* Ta₈Os (I4/mmm): Eliashberg theory (on r²SCAN's linear response, with PBEsol's spin-orbit correction) Sommerfeld constant from r2SCAN with any spin-orbit coupling correction included 32.02 mJ/(mol K²), anisotropic Eliashberg Tc with the r2SCAN functional (incl. SOC correction, if any) 2.8 K, λep 0.62, superconducting Tc within the isotropic approximation to Eliashberg theory 2.6 K, relative spread of the superconducting gap over the Fermi surface (r2SCAN, with any SOC correction) 38 %, clean-limit λL (r2SCAN, SOC-corrected where applicable) 45 nm
* Nb₃GaN (Cmcm): r²SCAN with the coupling to phonons Sommerfeld constant from r2SCAN with any spin-orbit coupling correction included 8.32 mJ/(mol K²)